DFT results

We ran CCSD(T)//ωB97X-D3(BJ) on SF → S + F (gas phase) (remark: not checked against measurements) and found that its ΔE_diss(0 K) is 3.55 eV.

We ran HSE on interstitial B diffusion in rhombohedral lanthanum aluminium oxide [R-3c] (path: the lowest for long-range travel within one plane, charge +3) (remark: rough, as the host's stress is far from linear; a rival form or path lies close; depends on the cell's size; not checked against measurements) and found that its lowest eigenvalue of the saddle-point elastic dipole tensor relative to the orientation-averaged ground state (positive for lattice expansion) is -14.0 eV, its intermediate principal value of the saddle-point elastic dipole tensor relative to the orientation-averaged ground state (positive = expansive) is 4.1 eV and its highest principal value of the activation elastic dipole tensor (saddle point minus orientation-averaged ground state, positive for expansion) is 25.6 eV.

We ran HSE06 on r²SCAN geometries on an In atom (bonded to 6 O at 2.09 to 2.35 Å) in a-InGaZnO (In:Ga:Zn = 2:1:1) (defect-free, quenched sample 5) (remark: such values missed their lab check, which had only other elements; a learned potential made the glass; the sign means little, as η is near 1) and found that its nuclear quadrupole interaction constant C_Q(¹¹⁵In) is 185 MHz.

When the reaction O-[C4H12NSi]* + MoCl5 → O-MoCl4* + [C4H12NSi]Cl at a full inhibitor layer of bis(dimethylamino)dimethylsilane (bound by SiMe2(NMe2)2 + H* → SiC4H12N* + C2H7N; 1.9 per nm²) on amorphous RuO2 film on Ru(0001) bearing 3.8 OH/nm² (model of the native oxide on Ru) (1.57 nm² cell, gas at 10 Pa) is calculated with transition-state theory on r²SCAN+rVV10 (remark: not checked against measurements; a structure isn't fully relaxed; an upper limit; from a constrained structure, not a true saddle; its electronic state is in doubt; one patch of a glass that a learned potential made; the adsorbed precursor is ionized, so this holds only at about one per cell; the final products' energy is unknown; the true top may be higher; with estimated vibrations), the lg(r_net / s⁻¹) per site, competing pathways excluded, T = 250 °C is -16.8, the lg(r_net / s⁻¹) per site, competing pathways excluded, T = 400 °C is -13.5 and the lg(r_net / s⁻¹) per site, competing pathways excluded, T = 550 °C is -11.4.